- RbBrCl in I4/mmm: r2SCAN+rVV10 quadrupole coupling size (Br) 658 MHz, highest NQR line (Br) 329 MHz, field gradient Vzz (Cl) 8.37 ×10²¹ V/m², field gradient's asymmetry (Cl) 0.00, quadrupole coupling size (Cl) 16.5 MHz, highest NQR line (Cl) 8.26 MHz